Computed values

- InGaZnO4 in the amorphous phase, O atom (bonded to 2 In, 1 Ga and 1 Zn; 3.98 Å from the defect) at interstitial H (charge -1; as H on metal; nearest metals In at 1.8 Å, In at 1.8 Å, Ga at 2.7 Å, Ga at 3.1 Å and In at 3.2 Å): r²SCAN (remark: not checked against measurements; a learned potential made the glass; usually not the lowest form at this charge; without the cell's charged background, about 0.2 eV higher per unit of positive charge; with the core hole its sign may differ) initial-state oxygen 1s core-electron binding energy minus its mean value in the film without defects 0.02 eV, O 1s BE shift (initial state only, same atom, defective minus pristine) -0.02 eV
- t-HfO2:Mg (P42/nmc) with 6.25% Mg on the cation sublattice and 3.12% charge-compensating V_O on the O sublattice, Hf30Mg2O62 SQS supercell, one configuration, matched to the polar phase's (111) plane at 0% biaxial strain, own lowest-energy orientation: GGA-PBEsol (remark: the same calculation in r2SCAN+rVV10 missed its lab check; the tetragonal cell is distorted, and is tetragonal only on average) average clamped static dielectric constant 39.1, clamped static out-of-plane κ for a fourfold axis about 55° to the film normal 40.3, lowest principal static κ at fixed strain 20.3, intermediate principal static dielectric constant at constant strain 35.4, ε_max^S (static, largest principal value) 61.5
- gas-phase reaction AlMe2(dmae) → AlMe2 + dmae, dmae: 2-dimethylaminoethoxo: a collision-limit estimate on PBE0-D3(BJ) (remark: not checked against measurements) log₁₀ of the upper-bound high-pressure-limit rate coefficient in s⁻¹ at 200 °C -38.4, log₁₀ of the upper-bound high-pressure-limit rate coefficient in s⁻¹ at 300 °C -28.1, log₁₀ of the upper-bound high-pressure-limit rate coefficient in s⁻¹ at 400 °C -20.9
- the gas-phase ion-pair formation e⁻ + RhCl(CO)3 → Rh(CO)3⁺ + Cl⁻ + e⁻: r2SCAN-D4//ωB97X-D3(BJ) (remark: not checked against measurements) E_th (thermochemical, 0 K) 7.80 eV